{"compound": "Pd14GaSn", "space_group": "P4/mmm", "method": "r²SCAN", "crystallographic density D_x [g cm⁻³]": 11.52, "ΔE vs. competing phases [meV atom⁻¹]": 19, "cohesive energy (E_coh) [eV atom⁻¹]": 4.22, "DOS at the Fermi level [per eV per atom]": 0.87}
{"compound": "Y2Ga (100)", "space_group": "Pnma", "method": "r2SCAN+rVV10", "surface formation energy [J/m^2]": 1.28}
{"compound": "K2Ni3Se4", "space_group": "Fddd", "method": "r2SCAN+rVV10", "BTE-calculated LTC along the a axis at 300 K using r2SCAN [W/(m·K)]": 2.14, "b-axis κ_l at T = 300 K obtained by solving the BTE with the r²SCAN functional [W/(m·K)]": 2.19, "lattice thermal conductivity along [001] at 300 K obtained by solving the BTE with r2SCAN force constants [W/(m·K)]": 0.56, "phonon MFP at 50% of cumulative κ_L at 300 K from the Boltzmann transport equation with r2SCAN [nm]": 14.4, "lattice contribution to the thermal conductivity at 300 K (directional average, single isotope per element, r2SCAN + BTE) [W/(m·K)]": 1.66, "four-phonon contribution to the total scattering rate of heat-carrying phonons at 300 K (BTE, r2SCAN) [%]": 12.2}
{"compound": "Zn2GeS4 (112)", "space_group": "I-4", "method": "r²SCAN", "surface formation energy [J/m^2]": 0.57}
{"compound": "CuAl2AsSe2", "space_group": "I-4m2", "system": "temperature: 300, grain: 1", "method": "Boltzmann equation in r2SCAN", "direction-averaged lattice contribution to the thermal conductivity at 300 K from Boltzmann transport theory at the r2SCAN level [W/(m·K)]": 8.20, "lowest directional κ_L at 300 K (r2SCAN, phonon BTE) [W/(m·K)]": 4.58, "ratio of κ_L in the most conductive direction to that in the least conductive at 300 K (Boltzmann transport, r²SCAN)": 2.19, "r2SCAN Boltzmann-equation mean phonon linewidth relative to frequency at 300 K [%]": 1.39, "relative coherence contribution to the lattice thermal conductivity at 300 K (BTE, r2SCAN) [%]": 1.06, "orientationally averaged lattice thermal conductivity κ_lat for 1 nm grains at 300 K from the Boltzmann transport equation with r2SCAN [W/(m·K)]": 0.523}
{"compound": "BaSrCoN2", "space_group": "C2/m", "method": "r²SCAN", "bulk modulus B [GPa]": 55}
{"compound": "Li2BiCo3O8", "space_group": "R-3m", "method": "r2SCAN+U", "mean atomic volume [Å³ per atom]": 10.1}
{"compound": "Te2BrCl (20-3)", "space_group": "C2/m", "method": "r2SCAN+rVV10", "surface formation energy [J/m^2]": 0.16}